crystal; system; functional; remark; result
reaction Sc(N(CH3)2)2* → Sc(CH3NCH2)(N(CH3)2)* + H* on Al/Sc-terminated Al3Sc(111); -; harmonic transition-state theory on optB88-vdW//rev-vdW-DF2; the same calculation in rev-vdW-DF2 missed its lab check on barriers; "log10 of the forward rate constant in s⁻¹ (200 °C) 5.4; log10 of the forward rate constant in s⁻¹ (300 °C) 6.7; log10 of the forward rate constant in s⁻¹ (400 °C) 7.7; log10 of the backward rate constant in s⁻¹ (300 °C, per site at unit coverages) 5.6"
the reaction Mo(CO)4* → Mo(CO)3* + CO* on Mo(110); -; harmonic transition-state theory on rev-vdW-DF2; this method missed its lab check on barriers; "log10 of the forward rate constant in s⁻¹ (200 °C) 11.0; log10 of the forward rate constant in s⁻¹ (300 °C) 11.4; log10 of the forward rate constant in s⁻¹ (400 °C) 11.7; log10 of the backward rate constant in s⁻¹ (300 °C, per site at unit coverages) 8.3"
loss of one O atom from adsorbed CO2 to the Ir(111) surface, leaving CO* and O*, at a CH precoverage of 3.9 per nm²; supercell area of 1.03 nm²; harmonic transition-state theory on RPBE//rev-vdW-DF2; -; "log10 of the forward rate constant in s⁻¹ (200 °C) -2.9; log10 of the forward rate constant in s⁻¹ (300 °C) -0.5; log10 of the forward rate constant in s⁻¹ (400 °C) 1.1; log10 of the backward rate constant in s⁻¹ (300 °C, per site at unit coverages) 2.8; log10 of the reaction probability per collision from the gas (300 °C, if the layer doesn't block it) -15.3"
*Al(CH3)2 + *RhCl(CO)2 → *Al(CH3)2Cl + *Rh(CO)2 on the mixed Al/Rh-terminated RhAl(110) surface; -; harmonic transition-state theory on optB88-vdW//rev-vdW-DF2; the same calculation in rev-vdW-DF2 missed its lab check on barriers; "log10 of the forward rate constant in s⁻¹ (200 °C, per site at unit coverages) 13.0; log10 of the forward rate constant in s⁻¹ (300 °C, per site at unit coverages) 13.1; log10 of the forward rate constant in s⁻¹ (400 °C, per site at unit coverages) 13.1; log10 of the backward rate constant in s⁻¹ (300 °C, per site at unit coverages) 5.7"
loss of one H atom from adsorbed C2H5 to the surface, forming C2H4* and H*, on Al-terminated Al3Ta(110); -; harmonic transition-state theory on RPBE//rev-vdW-DF2; -; "log10 of the forward rate constant in s⁻¹ (200 °C) 0.0; log10 of the forward rate constant in s⁻¹ (300 °C) 2.2; log10 of the forward rate constant in s⁻¹ (400 °C) 3.8; log10 of the backward rate constant in s⁻¹ (300 °C, per site at unit coverages) 9.8"
reaction Ru(CH3)Cp(CO)* → Ru(CH3)(CO)* + (Cp)* on Ru(0001); -; harmonic transition-state theory on r²SCAN+rVV10//rev-vdW-DF2; "the same calculation in rev-vdW-DF2 missed its lab check on barriers; DFT didn't follow the whole path"; "log10 of the forward rate constant in s⁻¹ (200 °C) 5.9; log10 of the forward rate constant in s⁻¹ (300 °C) 7.1; log10 of the forward rate constant in s⁻¹ (400 °C) 8.0; log10 of the backward rate constant in s⁻¹ (300 °C, per site at unit coverages) -0.6"
the reaction Ti(NH2)I4* → Ti(NH2)I3* + I* on N/Ti-terminated TiN(100); -; harmonic transition-state theory on RPBE//rev-vdW-DF2; -; "log10 of the forward rate constant in s⁻¹ (200 °C) 10.0; log10 of the forward rate constant in s⁻¹ (300 °C) 10.5; log10 of the forward rate constant in s⁻¹ (400 °C) 10.8; log10 of the backward rate constant in s⁻¹ (300 °C, per site at unit coverages) 0.8"
the reaction Zn(iPr-amd)(C2H5)* → Zn(C2H5)* + iPr-amd* on Cu(111); iPr-amd: N,N'-diisopropylacetamidinate; harmonic transition-state theory on RPBE//rev-vdW-DF2; the reactant is unbound in this method, so this means little; "log10 of the forward rate constant in s⁻¹ (200 °C) 13.0; log10 of the forward rate constant in s⁻¹ (300 °C) 13.1; log10 of the forward rate constant in s⁻¹ (400 °C) 13.1"
reaction Ir(acac)2* + H* → Ir(acac)* + Hacac* on Si-terminated IrSi(011) (axes b < a < c); Hacac: acetylacetone (enol), acac: acetylacetonate; harmonic transition-state theory on r²SCAN+rVV10//rev-vdW-DF2; "the same calculation in rev-vdW-DF2 missed its lab check on barriers; a much lower path may exist; only an estimate, as no saddle converged"; "log10 of the forward rate constant in s⁻¹ (200 °C, per site at unit coverages) -11.4; log10 of the forward rate constant in s⁻¹ (300 °C, per site at unit coverages) -7.4; log10 of the forward rate constant in s⁻¹ (400 °C, per site at unit coverages) -4.5; log10 of the backward rate constant in s⁻¹ (300 °C, per site at unit coverages) -4.4"
reaction Co(iPr-dad)* → Co(CH3CH(CH3)NCHCHNC(CH3)CH3)* + H* on Al/Co-terminated CoAl(110); iPr-dad: 1,4-diisopropyl-1,4-diazabutadiene; harmonic transition-state theory on r²SCAN+rVV10//rev-vdW-DF2; "the same calculation in rev-vdW-DF2 missed its lab check on barriers; the energy of spin polarization is rev-vdW-DF2's; the slab's lower magnetic state isn't used"; "log10 of the forward rate constant in s⁻¹ (200 °C) 12.7; log10 of the forward rate constant in s⁻¹ (300 °C) 12.8; log10 of the forward rate constant in s⁻¹ (400 °C) 12.8; log10 of the backward rate constant in s⁻¹ (300 °C, per site at unit coverages) 7.8"
the reaction SiCl2CH2CHCH2* → CH2CHCH2* + SiCl2* on Ni-terminated δ-Ni2Si(100) (axes b < a < c); -; harmonic transition-state theory on RPBE//rev-vdW-DF2; -; "log10 of the forward rate constant in s⁻¹ (200 °C) 1.8; log10 of the forward rate constant in s⁻¹ (300 °C) 3.7; log10 of the forward rate constant in s⁻¹ (400 °C) 5.0; log10 of the backward rate constant in s⁻¹ (300 °C, per site at unit coverages) 5.1"
the reaction SiH2Cl* → SiH2* + Cl* on Mo/Si-terminated tetragonal MoSi2(110); -; harmonic transition-state theory on r²SCAN+rVV10//rev-vdW-DF2; the same calculation in rev-vdW-DF2 missed its lab check on barriers; "log10 of the forward rate constant in s⁻¹ (200 °C) 11.8; log10 of the forward rate constant in s⁻¹ (300 °C) 11.9; log10 of the forward rate constant in s⁻¹ (400 °C) 12.0; log10 of the backward rate constant in s⁻¹ (300 °C, per site at unit coverages) 6.6"
Ta(NH)Cl3* → Ta(HCl)NCl2* on the N-terminated ε-TaN(10-11) surface; -; harmonic transition-state theory on r²SCAN+rVV10//rev-vdW-DF2; "the same calculation in rev-vdW-DF2 missed its lab check on barriers; no saddle, and the path may rise further"; "log10 of the forward rate constant in s⁻¹ (200 °C) -6.1; log10 of the forward rate constant in s⁻¹ (300 °C) -2.6; log10 of the forward rate constant in s⁻¹ (400 °C) -0.1; log10 of the backward rate constant in s⁻¹ (300 °C) 10.7"
reaction Ti(N(CH3)2)2Cl* + AlH3Cl* → TiH(N(CH3)2)2Cl* + AlH2Cl* on Al-terminated Al3Ti(110); -; harmonic transition-state theory on rev-vdW-DF2; this method missed its lab check on barriers; "log10 of the forward rate constant in s⁻¹ (200 °C, per site at unit coverages) 8.2; log10 of the forward rate constant in s⁻¹ (300 °C, per site at unit coverages) 9.0; log10 of the forward rate constant in s⁻¹ (400 °C, per site at unit coverages) 9.5; log10 of the backward rate constant in s⁻¹ (300 °C, per site at unit coverages) 7.3"
reaction cyclo[C(CH2CH3)CH2CH2CHCH]* → EtCpH* + H* on Al/Ir-terminated IrAl(110); EtCpH: 1-ethylcyclopentadiene; harmonic transition-state theory on RPBE//rev-vdW-DF2; the barrier may be too low, as DFT didn't follow the whole path; "log10 of the forward rate constant in s⁻¹ (200 °C) 7.1; log10 of the forward rate constant in s⁻¹ (300 °C) 8.2; log10 of the forward rate constant in s⁻¹ (400 °C) 8.9; log10 of the backward rate constant in s⁻¹ (300 °C, per site at unit coverages) 1.3"
reaction Cu(hfac)2* → Cu(hfac)* + hfac* on Al-terminated θ-CuAl2(001) precovered with 3.8 C2H5 per nm²; 1.83 nm² cell, hfac: hexafluoroacetylacetonate; harmonic transition-state theory on r²SCAN+rVV10//rev-vdW-DF2; "the same calculation in rev-vdW-DF2 missed its lab check on clean surfaces' barriers; the surface itself rearranges; may be too fast, as any rise to the separated fragments isn't counted; further bonds break past the saddle"; "log10 of the forward rate constant in s⁻¹ (200 °C) 7.6; log10 of the forward rate constant in s⁻¹ (300 °C) 8.3; log10 of the forward rate constant in s⁻¹ (400 °C) 8.8; log10 of the reaction probability per collision from the gas (300 °C, if the layer doesn't block it) 0.0"